Computed values

According to GGA-PBEsol, the point defect Sb_{Sn} (8-fold site) in shandite Ni3Sn2S2 (1 of 8 replaced) has a substitution energy of 0.3 eV. According to GGA-PBEsol, the point defect Bi_{Sn} in stannite-type Cu2ZnSnS4 (1 of 4 replaced) has a substitution energy of 1.1 eV. At the SevenNet-l3i5 (machine-learned potential) level, the point defect F_{O} in NaO4I [C2/c] (1 of 16 replaced) shows a substitution energy of -1.9 eV. At the PBEsol+D3 level, the point defect Sb_{Se} in t-Se (1 of 27 replaced) (remark: doubtful: it includes the strain energy of another functional's geometry) shows a substitution energy of -0.2 eV. At the GGA-PBE level, the point defect Sn_{Al} in zinc-blende AlP [F-43m] (1 of 27 replaced) shows a substitution energy of 2.0 eV. At the PET-MAD-S 1.6 (machine-learned potential) level, the point defect Ge_{As} in Mg2AsH [P4/mmm] (1 of 8 replaced) shows a substitution energy of 1.7 eV. According to DFT-LDA, the point defect O_{N} in Hf4CN2 [I4/mmm] (1 of 10 replaced) has a substitution energy of -1.6 eV. At the GGA-PBE level, the point defect O_{N} (site 2 of 4) in Zr8CN7 [P-1] (1 of 14 replaced) shows a substitution energy of -1.6 eV. According to PBE+D3(BJ), Nb substituting for Sn in ZrSnTe4 [P-3m1] (1 in 4) has a substitution energy of -0.5 eV. According to PET-OMat-S (machine-learned potential), the point defect Sb_{Nb} in TaNb2N3 (tantalum niobium nitride) [P-6m2] (1 of 8 replaced) has a substitution energy of 5.5 eV. According to GGA-PBEsol, the point defect Zr_{Sc} (site 2 of 2) in ScAlO3 (scandium aluminum oxide) [R3] (1 of 8 replaced) (remark: doubtful) has a substitution energy of 2.4 eV. At the DFT-LDA level, the point defect Si_{Ga} (next to 3 As and 1 P) in In6Ga2PAs7 [Pm] (1 of 4 replaced) (remark: doubtful: it includes the strain energy of another functional's geometry) shows a substitution energy of 1.0 eV. At the GGA-PBEsol level, the point defect C_{N} in Ti2InN (titanium indium nitride) [P6_3/mmc] (1 of 8 replaced) shows a substitution energy of 1.7 eV. At the PET-OMat-S (machine-learned potential) level, the point defect I_{Se} (site 1 of 3) in ordered BiTe0.5Se0.5 [P3m1] (1 of 9 replaced) (remark: doubtful: it includes the strain energy of another functional's geometry) shows a substitution energy of 0.2 eV. According to PET-OMat-S (machine-learned potential), the point defect Ag_{Au} (next to 4 Au and 8 Pt) in Pt-Au compound Pt5Au3 [I4/mmm] (1 of 12 replaced) has a substitution energy of -0.2 eV. According to MACE-MPA-0 (machine-learned potential), a vanadium atom occupying a Ti lattice site in AlB2-type TiB2 [P6/mmm] (1 of 8 replaced) has a substitution energy of 0.9 eV.